- tetragonal FeNiSi₄ in P4/mmm: r2SCAN α²F-weighted log-average phonon energy from r2SCAN 25.1 meV, λ_L (clean limit, r2SCAN) 44 nm, ξ_clean (r²SCAN) 737 nm, λ⟨ω²⟩ (r2SCAN) 435 meV², clean-limit depairing current density 7 MA/cm²
- Sc3Si5 in P-62m: r2SCAN α²F-weighted log-average phonon energy from r2SCAN 23.9 meV, λ_L (clean limit, r2SCAN) 70 nm, ξ_clean (r²SCAN) 189 nm, relative spread of the superconducting gap Δ_k across the Fermi surface in r2SCAN 55 %, λ⟨ω²⟩ (r2SCAN) 398 meV²